substrate-free ZrO2 film with a thickness of 8 cation layers, cut parallel to the (101) plane of the polar Pca21 crystal, polar axis c, with 1 HF taken up on each face per 37 Å² cell
functional: LDA on r2SCAN+rVV10 geometries
remark: not checked against measurements; includes the effect of the field from its faces' net charge; it may have no barrier to the lower form; only metastable
excess energy per surface area (mean of both faces, relative to the crystal and free HF at 0 K): 0.777 J/m²
energy relative to the bulk monoclinic (P21/c) phase and free HF at 0 K: 264.8 meV per cation

freestanding HfO2 thin film with (111) orientation and 5 cation layers derived from the R3 bulk structure, indexed on a 5.1 × 5.1 × 5.1 Å cell, with 2 × (O replaced by 2 F) on each face per 44 Å² cell, faces named by its polarization as cut
functional: one-shot HSE06 on r2SCAN+rVV10 orbitals and geometries
remark: not checked against measurements; the film left that phase as it relaxed, and what it became depends on the search
excess energy per surface area (mean of both faces, relative to the crystal and free HF and H2O at 0 K): -0.673 J/m²
energy relative to the bulk monoclinic (P21/c) phase and free HF and H2O at 0 K: 25.9 meV per cation